| Crystal | Case | Functional | Remark | Work function φ [eV] |
|---|---|---|---|---|
| HfSnSe2Te2 | isolated sheet, uniaxially strained in-plane by +4%, normal to a shortest lattice vector, remaining dimensions unchanged | DFT (PBEsol) | doubtful | 5.63 |
| ReSSe | isolated sheet | DFT (PBEsol) | - | 4.27 |
| chromium ditelluride | isolated sheet, uniaxially strained by -0.8% along a shortest lattice vector | DFT-LDA | - | 5.30 |
| TaAsCl | sheet | DFT (PBEsol) | doubtful | 5.06 |
| Cr2PbGeI2 | sheet, +1% biaxial strain in its plane | DFT (PBEsol) | doubtful | 4.58 |
| RuFeBr6 | sheet, +0.8% biaxial strain in its plane | DFT (PBEsol) | doubtful | 5.77 |
| WReS3Se | isolated sheet | DFT (PBE) | doubtful | 4.43 |
| TiSnSe4 | isolated sheet | DFT (PBEsol) | - | 5.76 |
| carbon | isolated sheet, both in-plane lattice constants changed by +1% | DFT-LDA | - | 4.57 |
| CuSnO2 | sheet, +0.8% biaxial strain in its plane | DFT (PBEsol) | - | 5.10 |
| nickel oxide | isolated sheet, uniaxial strain of +1.6% in the sheet plane, transverse to the shortest primitive vector | HSE06 hybrid DFT | doubtful: this k-mesh is coarse for a metal | 4.96 |
| ferrous chloride | isolated sheet, keeping the FeBr2 lattice | MS2 | - | 5.74 |
| SnSeTe | sheet | HSE06 hybrid DFT | doubtful: this k-mesh is coarse for a metal | 5.29 |
| VPBr | isolated sheet, both in-plane lattice constants changed by +2% | r2SCAN meta-GGA | doubtful | 4.22 |
| Fe2STe | isolated sheet, uniaxial strain of +2.4% in the sheet plane, transverse to the shortest primitive vector | WC | doubtful | 4.33 |
| NbSeTe | sheet, +1% biaxial strain in its plane | DFT (PBE) | - | 4.88 |
| MoReTe4 | isolated sheet | DFT (PBEsol) | - | 4.41 |
| Sn2VSe6 | sheet | r2SCAN meta-GGA | - | 5.84 |
| MnCrS2Br2 | sheet, on the lattice of CoCrS2Br2 | AM05 | - | 4.86 |
| copper(II) selenide | isolated sheet, keeping the FeSe lattice | DFT (PBEsol) | - | 5.62 |
| VS2 | sheet | r2SCAN meta-GGA | - | 5.52 |
| Ta3NbS8 | isolated sheet | DFT-LDA | - | 6.21 |
| Re2Te3S | isolated sheet | DFT-LDA | doubtful | 4.53 |
| CoBr2 | sheet | DFT (PBEsol) | - | 5.71 |
| NbWSe4 | isolated sheet, both in-plane lattice constants changed by +1.5% | DFT (PBE) | - | 5.39 |
| FeCuO4 | isolated sheet | DFT (PBE) | - | 7.95 |
| WMo2ReS8 | sheet | DFT (PBEsol) | - | 4.34 |
| GaSbTe3 | isolated sheet | r2SCAN meta-GGA | - | 4.99 |
| TiSeTe | isolated sheet, keeping the HfSeTe lattice | DFT (PBEsol) | doubtful | 5.00 |
| HfSnS2Se2 | isolated sheet, both in-plane lattice constants changed by +1.5% | DFT-LDA | - | 6.25 |
| CdO | sheet | DFT-LDA | - | 4.43 |
| InBiPCl | isolated sheet | DFT (PBEsol) | doubtful | 5.07 |